Calculations on CrTiNbN3 (P-3m1) (+3.6% uniaxial strain along [0001], other dimensions held) with rSCAN yield a magnetic moment of 0.42 μB/atom.
Calculations on MnFeCo3Ni3 intermetallic (R-3m, no. 166) with r2SCAN yield a magnetic moment of 1.66 μB/atom.
Calculations on ordered Ta0.25Nb0.75N (P-6m2, no. 187) with PET-OMAD-S (machine-learned potential) yield a C44 of 187.7 GPa.
With LDA, we obtain for ordered GeTe0.5Se0.5 (Pmc2_1, no. 26) (+2.4% biaxial strain in the (001) plane) a calculated electronic band gap of 0.63 eV.
With PBEsol, we obtain for Si3GeN4SeO (P1, no. 1) (-1.5% biaxial strain in the (100) plane) a mean atomic volume of 12.7 A^3/atom.
With SevenNet-l3i5 (machine-learned potential), we obtain for PbZrSi2O8 (Pmmm, no. 47) an arithmetic mean of the Voigt and Reuss shear moduli of 74.06 GPa and a modulus of elasticity (Hill average) of 194.8 GPa.
Calculations on Ti2Tc3Mn intermetallic (Cmcm, no. 63) with PBE yield a mean atomic volume of 15.2 A^3/atom.
With PBEsol, we obtain for ordered MnSe0.5Te0.5 (R-3m, no. 166) (+3.6% shear strain between [11-20] and [1-100]) a largest on-site spin moment of 3.989 μ_B, an E_strained − E_unstrained of 3.018 meV per atom and a σ_shear of 1.333 GPa.
With r2SCAN, we obtain for TaNSe (P2_1/c, no. 14) (+1.6% uniaxial strain along [010]) a DOS within ~0.4 eV of EF of 0.109 states/eV per atom.
With SevenNet-0 (machine-learned potential), we obtain for HfTi3N4 (C2/m) (-1.2% biaxial strain in the (100) plane) an E_strained − E_unstrained of 3.167 meV per atom and an average of the two in-plane principal stresses (tension taken as positive) of -4.158 GPa.
Calculations on vanadium tantalum molybdenum sulfide (V2TaMoS8) (P-6m2, no. 187) with PBEsol yield a calculated electronic band gap of 0.00 eV.
Calculations on ε-iron monosilicide (-4.5% uniaxial strain along [111]) with SevenNet-0 (machine-learned potential) yield a mean atomic volume of 10.9 A^3/atom.
With WC, we obtain for marcasite-type iron diselenide (-1% biaxial strain in the (010) plane) a lowest zone-centre optic mode frequency (negative when imaginary) of 148.2 cm-1.
With PBE, we obtain for ruthenium rhodium nickel arsenide (Ru8RhNi7As8) (Fm-3m, no. 225) a mean atomic volume of 15.2 A^3/atom.
Calculations on MnFe2PtNi8 intermetallic (Pmmm, no. 47) with PBE yield a magnetic moment of 1.20 μB/atom.
With GW (G0W0@PBE), we obtain for hafnium titanium oxide (Hf2TiO6) (P-3m1, no. 164) (on the lattice of Hf2ZrO6) a calculated lowest direct band-gap energy E_dir of 3.376 eV.
With PBEsol, we obtain for lutetium aluminum oxide (Lu3AlO6) (Pm, no. 6) a calculated electronic band gap of 1.99 eV.
With PET-OMat-S (machine-learned potential), we obtain for MnRu2Co (P3m1) an arithmetic mean of the Voigt and Reuss shear moduli of 145.8 GPa, a modulus of elasticity (Hill average) of 367.2 GPa, a C11 of 465.3 GPa, a C12 of 160.4 GPa, a C13 of 141.2 GPa and a C33 of 473.1 GPa.
Calculations on HfSr2SiO6 (Fm-3m, no. 225) with PBEsol yield a mean atomic volume of 11.5 A^3/atom.
Calculations on MnPd3Ge2 (Pnma) with PBE yield a calculated Eg sampled on the k-grid (possibly larger than the full-zone gap, set to 0 when less than 0.1 eV) of 0.00 eV.
With PBE, we obtain for CsS2O6 (R-3m) a lowest zone-centre optic mode frequency (negative when imaginary) of -487.5 cm-1.
With PBE, we obtain for potassium mercury phosphide (K4HgP2) (R-3m, no. 166) an effective mass of electrons of 0.29 m₀.
With r2SCAN, we obtain for cobalt iron vanadium oxide (CoFe2VO6) (P-1, no. 2) a largest on-site spin moment of 4.000 μ_B.
Calculations on an ultrathin sheet of ordered W0.5Mo0.5Te2 (+1.6% biaxial strain in its plane) with PBEsol yield a calculated lowest direct band-gap energy E_dir of 1.045 eV.
Calculations on Ga3AsSb2 (Cc, no. 9) (Cc order) with PBEsol yield a mean atomic volume of 26.6 A^3/atom.
Calculations on YGa2 intermetallic (P6/mmm, no. 191) with MACE-MPA-0 (machine-learned potential) yield a C44 of 57.09 GPa, a Poisson's ratio (Voigt–Reuss–Hill average) of 0.211, a longitudinal wave speed cL in a polycrystal of 4.907 km/s, a transverse sound velocity vt of the polycrystalline aggregate of 2.968 km/s and a θD from elastic constants of 353.1 K.
With PBE, we obtain for an ultrathin sheet of NbSe2 (niobium diselenide) (+0.5% uniaxial strain in its plane, at right angles to a shortest lattice vector) an average distance from each atom to its closest neighbor of 2.615 Å, a vertical height h between the lowest and highest atoms of 3.354 Å, a shortest Se–neighbor distance in the first coordination shell of 2.615 Å, a distance from Se to its farthest first-shell neighbor of 2.619 Å and a lateral strain ε_lat (in-plane) of -0.169 %.
With PBEsol, we obtain for scandium indium oxide (ScIn3O6) (R3, no. 146) an effective mass of electrons of 0.26 m₀.
With LDA, we obtain for SnCu2GeO4 (Cm, no. 8) (remark: doubtful: it relaxed to a cell whose proportions differ from the given one's by over 8%) a mean atomic volume of 13.7 A^3/atom.
With PBEsol, we obtain for SnNbS3Se (P3m1, no. 156) a DOS within ~0.2 eV of EF of 0.421 states/eV per atom.
Calculations on CuPt-type In0.5Ga0.5As with PBEsol yield a mean atomic volume of 25.5 A^3/atom.
With GFN1-xTB (tight binding), we obtain for ordered Sn0.25Ge0.75 (R3m, no. 160) (-1.5% uniaxial strain along [11-20]) an E_strained − E_unstrained of 1.381 meV per atom and a σ_uniaxial (tensile > 0) of -1.059 GPa.